DFT results

When a substrate-free ZrO₂ film with a thickness of 8 cation layers, cut parallel to the (011) plane of the polar Pca21 crystal (polar along c, F⁻ addition (positive face) paired with O-to-F exchange (negative face), 2 of each per cell, in-plane area 38 Å²) is calculated with r2SCAN on r2SCAN+rVV10 geometries (remark: not checked against measurements; includes the effect of the field from its faces' net charge; the bare film is only metastable; it may have no barrier to the lower form; only metastable), the energy change from the bare film (per pair of charges put on the faces, taking up HF and giving off H2O, negative if favorable) is -2.627 eV. When a free-standing (101) film of 4 cation layers cut from polar orthorhombic (Pca21) HfO2 (polar axis c, with 1 × (F⁻ added on the positive face and O replaced by F on the negative face) per 36 Å² cell) is calculated with r2SCAN+rVV10 (remark: not checked against measurements; the bare film is only metastable), the energy change from the bare film (per pair of charges put on the faces, taking up HF and giving off H2O, negative if favorable) is -3.776 eV and the change in ionisation energy from the bare film (from the bulk band edge, mean of both faces) is 1.14 eV. We ran LDA on r2SCAN+rVV10 geometries on a freestanding (001)-oriented tetragonal Hf₀.₅Zr₀.₅O₂ (P42/nmc) thin film with a thickness of 6 cation layers (indexing cell 3.6 × 3.6 × 5.2 Å, alternate-plane Hf/Zr order, substitution per face: 1 NH for O per 26 Å²) (remark: not checked against measurements; the bare film is only metastable; it may have no barrier to the lower form; only metastable) and found that its energy change from the bare film (per O replaced by NH, taking up NH3 and giving off H2O, negative if favorable) is 0.939 eV.